Task: estimate the r²SCAN result for tetragonal PdCu$_2$K$_3$F$_9$ in P4/mmm.
Answer: conduction-band effective mass parallel to the ab plane 2.2 m₀ and electron effective mass along [001] 21 m₀

Q: What does r2SCAN+rVV10 give for monoclinic ordered RbI$_{0.2}$Cl$_{0.8}$ in C2/m?
A: The electron effective mass along a direction 15° from [10$\bar{1}$] is 0.41 m₀, the electron effective mass along a direction 4° from [101] is 0.42 m₀ and the conduction-band effective mass along b is 0.43 m₀.

Task: estimate the r2SCAN+rVV10 result for TlPb3Br7 in C2/m.
Answer: effective electron mass at 19° to the a* axis 0.35 m₀, conduction-band effective mass along b 0.52 m₀ and electron effective mass in a direction tilted 19 degrees from the c axis 2.0 m₀

Q: What does r2SCAN+rVV10 give for monoclinic PaBiS$_4$ in P2/m?
A: The electron effective mass along [001] is 1.6 m₀ and the conduction-band effective mass along b is 2.1 m₀.

Task: estimate the r²SCAN result for Cu2AmO2(PO4)2 in C2/m.
Answer: conduction-band effective mass along b 12 m₀ and effective electron mass in the a direction 13 m₀

Task: estimate the r2SCAN+U+rVV10 result for tetragonal VTl$_2$Cl$_5$ in P4/mmm.
Answer: conduction-band effective mass parallel to the ab plane 10 m₀ and electron effective mass along [001] 20 m₀

Q: What does r²SCAN give for monoclinic NpBiBa$_2$O$_6$ in C2/m?
A: The effective electron mass at 23° to the ab-plane normal is 14 m₀ and the conduction-band effective mass along b is 18 m₀.

Q: What does r2SCAN+rVV10 give for BaSr2SnCl8 in Pmmm?
A: The effective electron mass in the a direction is 0.78 m₀ and the conduction-band effective mass along b is 1.2 m₀.

Q: What does r²SCAN give for sodium bismuth actinium fluoride (Na2BiAcF8) in #47?
A: The effective electron mass in the a direction is 0.62 m₀, the conduction-band effective mass along b is 0.97 m₀ and the electron effective mass along [001] is 2.5 m₀.

Q: What does r²SCAN give for monoclinic Sr$_2$SeO$_4$F$_2$ in C2/c?
A: The electron effective mass in a direction tilted 4 degrees from the c axis is 0.61 m₀, the conduction-band effective mass along b is 0.68 m₀ and the effective electron mass at 4° to the a* axis is 0.72 m₀.

Task: estimate the r²SCAN result for monoclinic potassium dititanate in C2/m.
Answer: conduction-band effective mass along b 1.5 m₀ and effective electron mass in the a direction 2.5 m₀

Task: estimate the r2SCAN+rVV10 result for orthorhombic SrK$_2$Br$_4$ in Pbam.
Answer: electron effective mass along [001] 0.37 m₀, effective electron mass in the a direction 0.40 m₀ and conduction-band effective mass along b 0.43 m₀

Q: What does r2SCAN+U+rVV10 give for MnFe2I8 in C2/m?
A: The conduction-band effective mass along b is 2.3 m₀, the electron effective mass along [001] is 7.2 m₀ and the electron effective mass m* parallel to the reciprocal axis a* is 13 m₀.

Q: What does r²SCAN give for monoclinic NdLa$_2$K$_3$O$_6$ in C2/m?
A: The effective electron mass along c* is 0.69 m₀, the conduction-band effective mass along b is 0.87 m₀ and the effective electron mass in the a direction is 0.87 m₀.

Task: estimate the r2SCAN+rVV10 result for triclinic C$_{22}$H$_{20}$N$_2$O$_8$ in P$\bar{1}$.
Answer: m$_e$* at 6° from b 2.7 m₀, effective electron mass at 9° to the a* axis 6.2 m₀ and electron effective mass in a direction tilted 6 degrees from the c axis 16 m₀

Task: estimate the r²SCAN result for orthorhombic dipotassium cyanurate in Cmcm.
Answer: conduction-band effective mass along b 1.2 m₀ and electron effective mass along [001] 4.4 m₀

Task: estimate the r2SCAN+U+rVV10 result for monoclinic ordered MnBr$_{0.5}$Cl$_{1.5}$ in C2/m.
Answer: conduction-band effective mass along b 1.2 m₀ and electron effective mass along [001] 1.4 m₀

Task: estimate the r2SCAN+rVV10 result for trigonal InScSrCl$_6$ in P$\bar{3}$1c.
Answer: conduction-band effective mass parallel to the ab plane 3.6 m₀ and electron effective mass along [001] 2.3 m₀

Q: What does r²SCAN give for Sc4N2S3 in C2/m?
A: The conduction-band effective mass along b is 0.53 m₀, the electron mass 7° off the a-axis is 2.2 m₀ and the effective electron mass at 7° to the ab-plane normal is 15 m₀.

Task: estimate the r²SCAN result for monoclinic Cd$_4$LiF$_{10}$ in C2/m.
Answer: conduction-band effective mass along b 23 m₀ and effective electron mass in the a direction 38 m₀

Task: estimate the r²SCAN result for orthorhombic Ag$_7$S$_2$BrCl$_2$ in Imm2.
Answer: electron effective mass along [001] 0.24 m₀, conduction-band effective mass along b 0.32 m₀ and effective electron mass in the a direction 0.35 m₀

Task: estimate the r²SCAN result for Nb2O2F3 in C2/c.
Answer: conduction-band effective mass along b 0.83 m₀ and electron effective mass along [001] 1.6 m₀

Q: What does r2SCAN+U give for monoclinic CoBi$_2$O$_5$ in C2/c?
A: The effective electron mass at 12° to the a* axis is 0.33 m₀, the electron effective mass in a direction tilted 12 degrees from the c axis is 1.4 m₀ and the conduction-band effective mass along b is 3.2 m₀.

Task: estimate the r2SCAN+U result for ZnCoTeO6 in P-31c.
Answer: conduction-band effective mass parallel to the ab plane 4.6 m₀ and electron effective mass along [001] 33 m₀